Computed values

Within DFT-LDA, a Sc dopant on a Sn site (site 2 of 2) in SnS2 (R-3m) (1 out of 12) (remark: doubtful) is found to have a net μ_spin per cell of 0.425 Bohr magnetons and a highest spin moment of any atom of 0.049 Bohr magnetons.
Within MACE-MPA-0 (machine-learned potential), BaPb3Ti2Nb2O12 (I4mm) is found to have a formation energy from the elements of -2.48 eV per atom.
Within SOGGA, a slab model of the (010) surface of MoCr (thickness ≈ 11 Å, indexed as {110} in the underlying cubic cell, Ti substituted for the outermost Cr) is found to have a DOS near E_F (about ±0.2 eV) of 0.850 states/eV per atom.
Within r²SCAN, a Sb dopant on a Bi site in Sr4PBiO (I4mm) (1 out of 5) is found to have an energy of substitution of -0.36 eV.
A neutral Cs-site vacancy in CsSnSb (C2/m) (relative to the pure elements, supercell of 36 atoms) was studied in DFT-LDA (remark: doubtful: it includes the strain energy of another functional's geometry), where its defect formation enthalpy ΔH_f equals 1.78 eV.
Within r2SCAN+rVV10, the (100) Ru2Co3 surface (C2/m) (film thickness 7.2 Å) is found to have a workfunction of 4.70 eV.
the (001) Zr2NiCu surface (P21/m) (film thickness 5.9 Å) was studied in vdW-DF3-opt1 (remark: doubtful: it includes the strain energy of another functional's geometry), where its surface energy per unit area equals 2.21 J m⁻².
Within GGA-PBEsol, Cd2Sn2PAs3 (C2) is found to have a formation energy from the elements of -0.08 eV per atom.